Computed values

1. gas-phase dissociative electron attachment e⁻ + TeEtF → TeF + C2H5⁻: PBE0-D3(BJ)//ωB97X-D3(BJ) (remark: not checked against measurements) reaction threshold energy from thermochemistry at 0 K 2.60 eV
2. Ca/Ti co-substituted wurtzite AlN with cation-site fractions of 16.7% Ca and 16.7% Ti, (0001) film at +2% biaxial strain, one quasi-random Al32Ca8Ti8N48 cell: PBEsol (remark: not checked against measurements) open-circuit longitudinal sound velocity along the c axis 8.19 km/s